gas-phase dissociative ionization e⁻ + MoCp(NH2)2 → Mo(NH2)2⁺ + Cp + 2 e⁻ / B2GP-PLYP-D3(BJ)//ωB97X-D3(BJ) (remark: not checked against measurements; a ground state's spin is unsure) / thermochemical reaction threshold ΔE(0 K) 10.36 eV
gas-phase ion-pair formation e⁻ + TeMeBr → TeMe⁺ + Br⁻ + e⁻ / PBE0-D3(BJ)//ωB97X-D3(BJ) (remark: not checked against measurements) / thermochemical reaction threshold ΔE(0 K) 7.27 eV
alpha-quartz silicon(IV) oxide, Zn_Si, charge -1, spin 1/2, about C2 symmetry, nucleus: O with 2 Si at 1.61 to 1.62 Å, 2.69 Å from the atom with the most spin, mean of 2 alike / hybrid DFT (HSE06) / ¹⁷O isotropic hyperfine coupling constant -0.46 MHz / electron–nuclear dipolar coupling constant T for ¹⁷O (A∥ = A_iso + 2T) -1.29 MHz / ¹⁷O quadrupolar coupling constant C_Q -5.39 MHz / asymmetry parameter η 0.22 / Voronoi spin population of the atom 0.006 electrons / integrated p spin density inside the atomic PAW sphere 0.005 electrons
Si(111)(2×2) + 7.8 H/nm², adsorbed on the bare adatom–rest-atom surface, removal of one surface atom as SiH4(g), 1.53 nm² supercell / HSE06//r²SCAN+rVV10 (remark: not checked against measurements; a rebuilt layer, which a real surface needn't reach; an upper bound) / ΔE_removal at the most favorable site found, with any ligands drawn from the surface 3.76 eV